Computed values

1. Pd2HgAg in No. 12: PET-OMat-S (machine-learned potential) average volume per atom 17 Å³/atom
2. Co2Ir2GeSi3 in Pm: DFT (PBEsol) average volume per atom 13 Å³/atom
3. ZrW3Si4 in No. 25, under uniaxial strain of +0.5% in the [010] direction: DFT (PBEsol) average volume per atom 15 Å³/atom
4. CoNiSi2Bi2 in R3m: MACE-MPA-0 (machine-learned potential) average volume per atom 19 Å³/atom
5. Mo2CoNiSi2 in R-3m, +1% biaxial strain in the (0001) plane: DFT (PBEsol) average volume per atom 14 Å³/atom
6. ordered RuGe0.25Si0.75 in No. 146: DFT (PBE) average volume per atom 14 Å³/atom
7. HfGeN2 in No. 123: RPBE average volume per atom 12 Å³/atom
8. ordered MoSe1.5Te0.5 in No. 156, under uniaxial strain of +0.5% in the [11-20] direction: PBE+D3(BJ) average volume per atom 21 Å³/atom